Tl2LiInCl6 (P4/mmm)
functional: PBEsol
G_Hill: 11.57 GPa
E_Hill: 30.28 GPa
elastic stiffness c11: 67.80 GPa
elastic stiffness c12: 14.16 GPa
elastic stiffness c13: 11.78 GPa